Calculated properties

| crystal | symmetry | case | theory | remark | workfunction [eV] |
|---|---|---|---|---|---|
| Mg5HfAu6 | C2/m | (100) surface, 20.9 Å film | DFT (r2SCAN) | - | 4.10 |
| MgPt3O8 | R-3m, rhombohedral | sheet, thickness 1 layer | DFT (PBEsol) | - | 7.50 |
| CaAgCuSi2 | - | (100) film, about 8 Å thick, with Zn for the outermost Ag | DFT (r2SCAN) | doubtful: the k-mesh, or the interpolation on it, may be too coarse | 3.98 |
| CoNiGe | Pmc21 | (110) surface, 10.0 Å film | r2SCAN+rVV10 | - | 4.84 |
| ZrRhPdAl | I-4m2, tetragonal | (100) facet, t_film = 6.2 Å | SCAN+rVV10 | - | 4.10 |
| SbSeCl | - | iodine-for-selenium substitution in a sheet, 1 out of 10 | DFT (r2SCAN) | doubtful | 4.65 |
| TiRu4Ge3 | I4/mmm | (100) surface, 4.2 Å film | DFT (PBEsol) | - | 4.80 |
| UNi2P2 | I4/mmm, tetragonal | (100) facet, t_film = 7.4 Å | DFT (PBEsol) | - | 3.88 |
| MgNbOsGa | F-43m, cubic | (110) facet, t_film = 19.9 Å | DFT (r2SCAN) | - | 4.22 |
| SrZrPI | R3m, rhombohedral | (11-20) facet, t_film = 4.0 Å | v2-sregTM | - | 2.72 |
| Sr3MgIn2 | P4/mmm | (110) surface, 11.5 Å film | vdW-DF-cx | - | 1.88 |
| NbNiAs | Pnma, orthorhombic | (001) facet, t_film = 14.4 Å | SG4 | - | 3.91 |
| Sn5Te6 | C2/m, monoclinic | (110) facet, t_film = 6.2 Å | HSEsol | - | 4.74 |
| Ta10W | C2/m, monoclinic | (100) facet, t_film = 11.7 Å | DFT (r2SCAN) | - | 3.58 |
| MgPt2Zn2Ga2 | R-3m, rhombohedral | (11-20) facet, t_film = 6.5 Å | r2SCAN+D3(BJ)-ATM | - | 4.45 |
| VNiGe | P2_1/m, monoclinic | (010) facet, t_film = 4.0 Å | DFT (r2SCAN) | - | 4.65 |
| Ni4CuSe8 | F-43m, cubic | (001) facet, t_film = 9.9 Å | DFT (LDA) | - | 5.32 |
| TaNi3 | P6_3/mmc, hexagonal | (10-10) facet, t_film = 8.8 Å | DFT (r2SCAN) | - | 4.65 |
| Ir3Co | I4/mmm, tetragonal | (100) facet, t_film = 3.7 Å | DFT (LDA) | - | 5.36 |
| Sc8Ta | I4/mmm | (001) surface, 9.0 Å film | hybrid DFT (HSE06) | - | 3.15 |
| La6Ag2Zn | P-3m1, trigonal | (10-10) facet, t_film = 14.1 Å | hybrid DFT (HSE06) | - | 2.76 |
| Co2Ni3Al2 | C2/m, monoclinic | (001) facet, t_film = 11.2 Å | hybrid DFT (HSE06) | doubtful: the run may have ended in a false, metastable or unconverged electronic or spin state | 4.21 |
| Ti2MoAl3 | - | (100) film, about 8 Å thick (on the ordered crystal's own axes), with Ge for the outermost Al | hybrid DFT (HSE06) | - | 3.60 |
| Y2Sb | - | (001) film, thickness: approx. 8 Å | DFT (r2SCAN) | - | 2.35 |